Within r2SCAN meta-GGA, ilmenite-type cadmium metastannate is found to have an average volume per atom of 13.0 Å3/atom. Within r2SCAN meta-GGA, La2Fe2GaGe2Si (space group P1) is found to have a largest local moment of 2.61 μ_B, a μ_0M_s of 0.00 T, a magnitude of the spin polarisation of the Fermi-level density of states of 0.00 % and an energy advantage of parallel spin alignment over the best alternative arrangement of -6.5 meV per magnetic atom. Co$_{2}$Sn$_{5}$ (space group C2/c) was studied in r2SCAN meta-GGA, where its density ρ equals 8.46 g/cc, its energy relative to competing phases equals 179 meV per atom, its cohesive energy per atom equals 3.50 eV/atom and its electronic density of states at the Fermi level N(E$_{F}$) equals 0.51 per eV per atom. Mn$_{7}$C (space group P$\bar{1}$) was studied in r2SCAN meta-GGA, where its density ρ equals 6.59 g/cc, its energy relative to competing phases equals 53 meV per atom, its cohesive energy per atom equals 3.77 eV/atom and its electronic density of states at the Fermi level N(E$_{F}$) equals 0.50 per eV per atom.